Relaxed structures from a DFT study of CH3N(CH3)CHCH2 adsorbed on Al-terminated NiAl(100)

They can include metastable forms and reference structures, such as a clean host or a free molecule. Learned potentials proposed many of the starting structures, and made any amorphous part.

A slab (Al48C4H9NNi36), relaxed in rev-vdW-DF2 with the first 48 atoms held:
98
Lattice="10.3862 0 0 -3.9947 9.5872 0 0 0 25" pbc="T T F"
Al 1.997 0.4 6
Al 5.992 1.198 6
Al -0.399 1.997 6
Al 3.595 2.796 6
Al 7.59 3.595 6
Al 1.198 4.394 6
Al 5.193 5.193 6
Al -1.198 5.992 6
Al 2.796 6.791 6
Al 6.791 7.59 6
Al 0.399 8.389 6
Al 4.394 9.188 6
Ni 0 0 7.44
Ni 3.995 0.799 7.44
Ni 7.989 1.598 7.44
Ni 1.598 2.397 7.44
Ni 5.593 3.196 7.44
Ni -0.799 3.995 7.44
Ni 3.196 4.794 7.44
Ni 7.19 5.593 7.44
Ni 0.799 6.392 7.44
Ni 4.794 7.19 7.44
Ni -1.598 7.989 7.44
Ni 2.397 8.788 7.44
Al 1.997 0.4 8.881
Al 5.992 1.198 8.881
Al -0.399 1.997 8.881
Al 3.595 2.796 8.881
Al 7.59 3.595 8.881
Al 1.198 4.394 8.881
Al 5.193 5.193 8.881
Al -1.198 5.992 8.881
Al 2.796 6.791 8.881
Al 6.791 7.59 8.881
Al 0.399 8.389 8.881
Al 4.394 9.188 8.881
Ni 0 0 10.321
Ni 3.995 0.799 10.321
Ni 7.989 1.598 10.321
Ni 1.598 2.397 10.321
Ni 5.593 3.196 10.321
Ni -0.799 3.995 10.321
Ni 3.196 4.794 10.321
Ni 7.19 5.593 10.321
Ni 0.799 6.392 10.321
Ni 4.794 7.19 10.321
Ni -1.598 7.989 10.321
Ni 2.397 8.788 10.321
Al 5.984 1.225 11.742
Al 7.601 3.595 11.739
Al 1.989 0.381 11.768
Al -0.387 1.995 11.774
Al 3.596 2.827 11.771
Al 1.233 4.408 11.796
Al 5.188 5.198 11.768
Al -1.188 5.984 11.78
Al 2.784 6.779 11.79
Al 6.78 7.595 11.779
Al 0.373 8.372 11.765
Al 4.4 9.162 11.765
Ni 3.997 0.831 13.16
Ni 7.985 1.563 13.152
Ni 1.622 2.366 13.215
Ni 7.191 5.603 13.191
Ni 2.341 8.835 13.156
Ni 5.585 3.229 13.282
Ni -0.727 4.011 13.275
Ni 0.721 6.389 13.349
Ni 4.81 7.161 13.32
Ni -1.641 7.93 13.276
Ni 6.383 9.565 13.294
Ni 3.299 4.823 13.359
Al 7.642 3.537 14.467
Al 2.034 0.389 14.604
Al 5.988 1.207 14.602
Al -0.398 1.984 14.614
Al 3.597 2.764 14.64
Al 1.268 4.365 14.628
Al 2.744 6.865 14.569
Al 0.371 8.452 14.586
Al 4.327 9.211 14.598
Al 5.316 5.207 14.708
Al 6.776 7.629 14.726
Al -1.261 5.936 14.76
C -1.982 6.252 16.636
C 6.942 6.744 16.585
N 5.846 5.646 16.678
H 4.399 7.183 16.914
H 7.098 3.938 16.983
H -1.397 7.106 17.023
H -1.803 5.432 17.352
H 3.837 5.544 17.377
C 4.689 6.241 17.398
H 6.74 7.409 17.444
H 5.412 3.757 17.522
C 6.258 4.457 17.467
H 4.972 6.45 18.444
H 6.563 4.76 18.483

A slab (Al48C4H9NNi36), relaxed in rev-vdW-DF2 with the first 48 atoms held:
98
Lattice="10.3862 0 0 -3.9947 9.5872 0 0 0 25" pbc="T T F"
Al 1.997 0.4 6
Al 5.992 1.198 6
Al -0.399 1.997 6
Al 3.595 2.796 6
Al 7.59 3.595 6
Al 1.198 4.394 6
Al 5.193 5.193 6
Al -1.198 5.992 6
Al 2.796 6.791 6
Al 6.791 7.59 6
Al 0.399 8.389 6
Al 4.394 9.188 6
Ni 0 0 7.44
Ni 3.995 0.799 7.44
Ni 7.989 1.598 7.44
Ni 1.598 2.397 7.44
Ni 5.593 3.196 7.44
Ni -0.799 3.995 7.44
Ni 3.196 4.794 7.44
Ni 7.19 5.593 7.44
Ni 0.799 6.392 7.44
Ni 4.794 7.19 7.44
Ni -1.598 7.989 7.44
Ni 2.397 8.788 7.44
Al 1.997 0.4 8.881
Al 5.992 1.198 8.881
Al -0.399 1.997 8.881
Al 3.595 2.796 8.881
Al 7.59 3.595 8.881
Al 1.198 4.394 8.881
Al 5.193 5.193 8.881
Al -1.198 5.992 8.881
Al 2.796 6.791 8.881
Al 6.791 7.59 8.881
Al 0.399 8.389 8.881
Al 4.394 9.188 8.881
Ni 0 0 10.321
Ni 3.995 0.799 10.321
Ni 7.989 1.598 10.321
Ni 1.598 2.397 10.321
Ni 5.593 3.196 10.321
Ni -0.799 3.995 10.321
Ni 3.196 4.794 10.321
Ni 7.19 5.593 10.321
Ni 0.799 6.392 10.321
Ni 4.794 7.19 10.321
Ni -1.598 7.989 10.321
Ni 2.397 8.788 10.321
Al 1.181 4.388 11.748
Al 5.2 5.178 11.734
Al 6.807 7.587 11.722
Al 2.035 0.407 11.772
Al 5.99 1.174 11.819
Al -0.417 2.03 11.761
Al 3.587 2.765 11.76
Al 7.592 3.566 11.788
Al -1.199 6.006 11.79
Al 2.782 6.813 11.753
Al 0.416 8.415 11.807
Al 4.377 9.196 11.771
Ni 0.029 0.046 13.076
Ni 3.198 4.789 13.116
Ni 4.787 7.161 13.146
Ni 5.558 3.197 13.194
Ni 7.169 5.568 13.223
Ni 0.823 6.412 13.2
Ni 1.577 2.374 13.294
Ni -0.822 4.013 13.292
Ni -1.6 8.047 13.341
Ni 3.94 0.786 13.387
Ni 8.028 1.525 13.402
Ni 2.486 8.775 13.404
Al 1.235 4.443 14.525
Al 6.744 7.568 14.452
Al 3.583 2.847 14.589
Al 7.532 3.611 14.623
Al 5.15 5.187 14.608
Al -1.2 6.004 14.637
Al 2.847 6.722 14.635
Al 5.976 1.227 14.652
Al -0.391 2.059 14.652
Al 0.434 8.35 14.659
Al 4.593 9.091 14.665
Al 1.872 0.384 14.754
C 5.956 8.783 16.328
H 6.507 7.801 16.442
C 0.628 0.292 16.514
N -0.047 1.653 16.659
H 1.874 2.546 16.829
H 8.315 1.053 17.037
H 5.285 8.66 17.201
C 0.903 2.565 17.341
H 0.512 3.593 17.333
H 1.197 0.121 17.45
C 9.113 1.64 17.506
H 8.751 2.673 17.609
H 1.042 2.229 18.384
H 9.349 1.229 18.502
